Computed values

[r2SCAN] orthorhombic Au1 Ca1 Sr1 Zn1 in Amm2: ωp = 4.04 eV, root-mean-square Fermi velocity = 5.46 ×10⁵ m/s, interconnect figure of merit ρλ = 18.6 ×10⁻¹⁶ Ω m², smallest principal plasma frequency = 3.07 eV, ħω_p (max) = 4.86 eV, best-axis ρλ = 14.0 ×10⁻¹⁶ Ω m²
[r2SCAN] rhombohedral Cd3 Na3 O8 Os1 in R-3m: ωp = 1.14 eV, root-mean-square Fermi velocity = 1.41 ×10⁵ m/s, interconnect figure of merit ρλ = 57.1 ×10⁻¹⁶ Ω m², smallest principal plasma frequency = 0.42 eV, ħω_p (max) = 1.36 eV, best-axis ρλ = 40.6 ×10⁻¹⁶ Ω m²
[r2SCAN] cubic Fe1 Mo1 Nb1 Ta1 in F-43m: ωp = 4.15 eV, root-mean-square Fermi velocity = 4.76 ×10⁵ m/s, interconnect figure of merit ρλ = 15.1 ×10⁻¹⁶ Ω m²
[r2SCAN] orthorhombic Fe1 Mn3 in Pmmm: ωp = 4.26 eV, root-mean-square Fermi velocity = 3.76 ×10⁵ m/s, interconnect figure of merit ρλ = 10.9 ×10⁻¹⁶ Ω m², smallest principal plasma frequency = 2.75 eV, ħω_p (max) = 5.02 eV, best-axis ρλ = 7.53 ×10⁻¹⁶ Ω m²
[r2SCAN] Nb2Mo4Al3C3 in C2/c: ωp = 2.95 eV, root-mean-square Fermi velocity = 2.63 ×10⁵ m/s, interconnect figure of merit ρλ = 16.6 ×10⁻¹⁶ Ω m², smallest principal plasma frequency = 2.08 eV, ħω_p (max) = 3.35 eV, best-axis ρλ = 13.5 ×10⁻¹⁶ Ω m²
[r2SCAN] tetragonal Ta2 W1 Zn1 in P4/mmm: ωp = 3.23 eV, root-mean-square Fermi velocity = 4.93 ×10⁵ m/s, interconnect figure of merit ρλ = 24.6 ×10⁻¹⁶ Ω m², smallest principal plasma frequency = 3.21 eV, ħω_p (max) = 3.27 eV, best-axis ρλ = 23.6 ×10⁻¹⁶ Ω m²
[r2SCAN] cubic Ba2 O6 Pd1 Ta1 in Fm-3m: ωp = 2.66 eV, root-mean-square Fermi velocity = 5.49 ×10⁵ m/s, interconnect figure of merit ρλ = 38.4 ×10⁻¹⁶ Ω m²
[r2SCAN] orthorhombic Cu1 In3 in Pnma: ωp = 6.77 eV, root-mean-square Fermi velocity = 10.3 ×10⁵ m/s, interconnect figure of merit ρλ = 11.6 ×10⁻¹⁶ Ω m², smallest principal plasma frequency = 5.42 eV, ħω_p (max) = 7.49 eV, best-axis ρλ = 9.70 ×10⁻¹⁶ Ω m²
[r2SCAN] hexagonal Ca2 Pt6 Si3 in P-62m: ωp = 3.38 eV, root-mean-square Fermi velocity = 4.73 ×10⁵ m/s, interconnect figure of merit ρλ = 21.6 ×10⁻¹⁶ Ω m², smallest principal plasma frequency = 2.87 eV, ħω_p (max) = 4.22 eV, best-axis ρλ = 14.4 ×10⁻¹⁶ Ω m²
[r²SCAN+rVV10] Sr2InSnN in P21/m: ωp = 0.51 eV, root-mean-square Fermi velocity = 2.61 ×10⁵ m/s, interconnect figure of merit ρλ = 592 ×10⁻¹⁶ Ω m², smallest principal plasma frequency = 0.24 eV, ħω_p (max) = 0.78 eV, best-axis ρλ = 308 ×10⁻¹⁶ Ω m²
[r2SCAN] Fe4Co in Fmmm: ωp = 6.42 eV, root-mean-square Fermi velocity = 6.22 ×10⁵ m/s, interconnect figure of merit ρλ = 9.27 ×10⁻¹⁶ Ω m², smallest principal plasma frequency = 6.27 eV, ħω_p (max) = 6.61 eV, best-axis ρλ = 8.04 ×10⁻¹⁶ Ω m²
[r2SCAN] hexagonal Ir1 Rh1 Ta1 in P63/mmc: ωp = 3.79 eV, root-mean-square Fermi velocity = 3.56 ×10⁵ m/s, interconnect figure of merit ρλ = 13.0 ×10⁻¹⁶ Ω m², smallest principal plasma frequency = 2.95 eV, ħω_p (max) = 5.06 eV, best-axis ρλ = 7.54 ×10⁻¹⁶ Ω m²
[r2SCAN] orthorhombic Ag2 Ga1 Pd3 in Cmmm: ωp = 5.45 eV, root-mean-square Fermi velocity = 8.35 ×10⁵ m/s, interconnect figure of merit ρλ = 14.7 ×10⁻¹⁶ Ω m², smallest principal plasma frequency = 4.55 eV, ħω_p (max) = 6.31 eV, best-axis ρλ = 11.7 ×10⁻¹⁶ Ω m²
[r2SCAN] SrCu3Sn2 in C2/m: ωp = 4.16 eV, root-mean-square Fermi velocity = 6.15 ×10⁵ m/s, interconnect figure of merit ρλ = 18.6 ×10⁻¹⁶ Ω m², smallest principal plasma frequency = 2.54 eV, ħω_p (max) = 5.81 eV, best-axis ρλ = 9.99 ×10⁻¹⁶ Ω m²
[r2SCAN] orthorhombic Au1 N1 Ti3 in Cmcm: ωp = 3.05 eV, root-mean-square Fermi velocity = 2.68 ×10⁵ m/s, interconnect figure of merit ρλ = 14.7 ×10⁻¹⁶ Ω m², smallest principal plasma frequency = 2.08 eV, ħω_p (max) = 3.55 eV, best-axis ρλ = 11.7 ×10⁻¹⁶ Ω m²
[r2SCAN] cubic Fe1 Ta1 in Pm-3m: ωp = 5.47 eV, root-mean-square Fermi velocity = 5.28 ×10⁵ m/s, interconnect figure of merit ρλ = 8.91 ×10⁻¹⁶ Ω m², charge-current spin polarization Pj = 61 %
[r2SCAN] monoclinic Ag4 Au1 Mg1 in C2/m: ωp = 7.92 eV, root-mean-square Fermi velocity = 12.4 ×10⁵ m/s, interconnect figure of merit ρλ = 10.1 ×10⁻¹⁶ Ω m², smallest principal plasma frequency = 7.34 eV, ħω_p (max) = 8.33 eV, best-axis ρλ = 9.21 ×10⁻¹⁶ Ω m²
[r2SCAN] tetragonal Pd1 Pt6 Zn1 in P4/mmm: ωp = 5.68 eV, root-mean-square Fermi velocity = 4.17 ×10⁵ m/s, interconnect figure of merit ρλ = 7.02 ×10⁻¹⁶ Ω m², smallest principal plasma frequency = 5.22 eV, ħω_p (max) = 5.89 eV, best-axis ρλ = 6.72 ×10⁻¹⁶ Ω m²
[r²SCAN+rVV10] La4SiSb2 in I-42d: ωp = 1.71 eV, root-mean-square Fermi velocity = 1.90 ×10⁵ m/s, interconnect figure of merit ρλ = 35.0 ×10⁻¹⁶ Ω m², smallest principal plasma frequency = 1.38 eV, ħω_p (max) = 1.85 eV, best-axis ρλ = 29.8 ×10⁻¹⁶ Ω m²
[r2SCAN] tetragonal Ag8 Pd4 Sr1 in I4/mmm: ωp = 5.22 eV, root-mean-square Fermi velocity = 8.44 ×10⁵ m/s, interconnect figure of merit ρλ = 15.9 ×10⁻¹⁶ Ω m², smallest principal plasma frequency = 5.04 eV, ħω_p (max) = 5.31 eV, best-axis ρλ = 15.8 ×10⁻¹⁶ Ω m²
[r2SCAN] tetragonal Hf2 Mn1 Ru1 in P4/mmm: ωp = 3.23 eV, root-mean-square Fermi velocity = 3.35 ×10⁵ m/s, interconnect figure of merit ρλ = 17.4 ×10⁻¹⁶ Ω m², smallest principal plasma frequency = 2.75 eV, ħω_p (max) = 4.03 eV, best-axis ρλ = 12.0 ×10⁻¹⁶ Ω m²
[r2SCAN] trigonal Al1 Au7 Zn2 in P3m1: ωp = 7.42 eV, root-mean-square Fermi velocity = 11.0 ×10⁵ m/s, interconnect figure of merit ρλ = 10.2 ×10⁻¹⁶ Ω m², smallest principal plasma frequency = 6.67 eV, ħω_p (max) = 7.77 eV, best-axis ρλ = 9.53 ×10⁻¹⁶ Ω m²
[r2SCAN] Y6Pd2S in P21/c: ωp = 1.56 eV, root-mean-square Fermi velocity = 1.68 ×10⁵ m/s, interconnect figure of merit ρλ = 36.7 ×10⁻¹⁶ Ω m², smallest principal plasma frequency = 1.45 eV, ħω_p (max) = 1.63 eV, best-axis ρλ = 34.4 ×10⁻¹⁶ Ω m²
[r2SCAN] orthorhombic Au1 Ba1 Sn2 in Cmcm: ωp = 3.95 eV, root-mean-square Fermi velocity = 7.55 ×10⁵ m/s, interconnect figure of merit ρλ = 25.3 ×10⁻¹⁶ Ω m², smallest principal plasma frequency = 2.32 eV, ħω_p (max) = 5.06 eV, best-axis ρλ = 16.1 ×10⁻¹⁶ Ω m²